With r2SCAN, we obtain for Cu3 P1 S1 Se3 (space group Cm, monoclinic) a shear modulus G of 32 GPa and a Young's modulus E of 83 GPa. Calculations on the (0001) surface of W5Si3N (space group P63/mcm) with r2SCAN yield a workfunction of 4.4 eV. With r2SCAN, we obtain for InAsSe (space group Pnma) a magnetic moment per atom of 0.0 μ_B/atom. With r2SCAN, we obtain for Be3 Te4 Zn1 (space group I-42m, tetragonal) (temperature: 300) a max. principal κL (300 K, BTE, r2SCAN) of 22.32 W/(m·K), a directionally averaged lattice thermal conductivity κl at 300 K for a monoisotopic composition (Peierls–Boltzmann equation, r2SCAN) of 24.21 W/(m·K), a 4ph scattering rate Γ_4ph normalised by the total rate for heat-carrying modes at 300 K (BTE with r2SCAN force constants) of 7.0 %, a phonon mean free path at 50% cumulative lattice thermal conductivity at 300 K (BTE, r2SCAN) of 151.7 nm, a r2SCAN phonon thermal conductivity in the a direction at 300 K from Boltzmann transport theory of 22.32 W/(m·K) and a b-axis lattice thermal conductivity at 300 K from the Boltzmann transport equation with r2SCAN of 22.32 W/(m·K). Calculations on As1 Ge1 W1 (space group C2/m, monoclinic) with a learned potential, harmonic, on a structure that the potential relaxed and DFT didn't yield a MLIP-predicted lowest ω_opt(Γ) (< 0 if imaginary) of 123 cm^-1, a MLIP highest zone-center phonon frequency without the non-analytical correction of 285 cm^-1, a MLIP-predicted frequency of the softest cell-doubling mode (negative for an unstable mode) of 65 cm^-1, a frequency of the most unstable phonon mode with a machine-learned interatomic potential (negative, or 0 if all modes are stable) of 0 cm^-1, an upper limit of the phonon spectrum predicted by an ML potential of 288 cm^-1 and a first moment of the normalised phonon DOS from a machine-learned potential of 184 cm^-1. Calculations on K2 Mg3 P4 Si1 (space group C222, orthorhombic) with Boltzmann equation in r2SCAN yield a wave-like tunneling fraction of the lattice thermal conductivity at 300 K from the Boltzmann transport equation with r2SCAN of 10.72 %, a κph anisotropy ratio (max/min, 300 K, r2SCAN-BTE) of 3.08, a minimum principal component of κph(300 K) from the BTE at the r²SCAN level of 0.81 W/(m·K), a mean relative phonon linewidth at 300 K (BTE, r2SCAN) of 2.41 % and an average κL at 300 K (BTE, r2SCAN) of 1.94 W/(m·K). Calculations on smithsonite (ZnCO3) (space group R-3c, rhombohedral) with HSE06 yield a calculated direct band gap of 6.72 eV. Calculations on Cu3 Se4 Te1 (space group Cmmm, orthorhombic) with r2SCAN+rVV10 yield a magnetic moment per atom of 0.0 μ_B/atom. With G0W0 with spin-orbit coupling, we obtain for ZnBe3Se4 (space group P-43m) a calculated E_gap of 4.1 eV. Calculations on scheelite-type BaWO4 (space group I41/a, tetragonal) with r2SCAN+U yield a shear modulus G of 26 GPa and a Young's modulus E of 69 GPa. Calculations on the (101) facet of C1 O1 Sc4 (space group Imma, orthorhombic) with r2SCAN yield a workfunction of 4.0 eV. Calculations on MgTe (space group F-43m) with r2SCAN+rVV10 yield a volumetric mass density of 3.77 g cm⁻³, a decomposition energy ΔEd (compound minus competing phases) of -494 meV/atom and a cohesion energy of 3.18 eV per atom. Experimentally, MgTe (phase not stated) has a cohesive energy of 571 kJ/mol (heats of formation). Experimentally, MgTe (wurtzite, P63mc) has a density of 3.85 g/cm³. Calculations on La2 Te1 (space group Pnma, orthorhombic) (wavelength: 633, thickness: 10) with PBEsol, from the optical spectrum yield a free-carrier plasma frequency ωp of 1.46 eV. With PBEsol, we obtain for the (301) facet of Mo1 Ni8 (space group I4/mmm, tetragonal) (ISPIN = 1) a specific surface energy of 2.5 J m-2. Calculations on Mg3 Ni1 O4 (space group R-3m, rhombohedral) (wavelength: 193) with HSE06 with independent particles yield an α_HSE06(193 nm) of 15.17 per μm, an ion-clamped IPA dielectric constant computed on HSE06 bands of 3.14 and an Abbe value based on the HSE06 electronic structure of 51.5. Calculations on C3 N3 Rh1 Sr3 (space group P63/m, hexagonal) with r2SCAN yield a shear modulus G of 23 GPa and a Young's modulus E of 61 GPa.